HISS predicts that O vacancy with added H near the amorphous HfO₂/amorphous SiO₂ interface (model 2) (1.0 Å into the amorphous HfO2 from interface 1) (remark: one site in one model; a metastable level in HSE06; the passivant doesn't stay bonded at the defect; a nearby site is lower; a lower state of another sort isn't counted; its depth differs with its charge; the same calculation in HSE06 missed its lab check) has a +3/+2 trap level above the valence band edge of amorphous HfO₂ of 4.51 eV. r2SCAN predicts that missing O atom with 2 H atoms added, near the boundary of amorphous HfO₂ on amorphous Al₂O₃ (0.1 Å into the amorphous Al2O3 from interface 1) (remark: one site in one model; one charge is only metastable; includes a wider rearrangement of the stack; the same calculation in HSE06 missed its lab check) has a +2/+1 trap level above the valence band edge of amorphous HfO₂ of 4.47 eV. HSE06 predicts that a Ge monovacancy near the interface between HfO₂ and Ge(001) (1.8 Å into the Ge from interface 1, the upper (001) face of Ge against HfO2, at a site bonded to 4 Ge) (remark: one site in one model; one charge is only metastable; the defect moves or rebonds away from this site; includes a wider rearrangement of the stack; not converged with the cell's size; this method missed its lab check) has a +2/-2 trap level above the valence band edge of amorphous HfO₂ of 2.74 eV and a thermodynamic transition level (+2/-2), energy below the conduction band minimum of amorphous HfO₂ of 2.81 eV.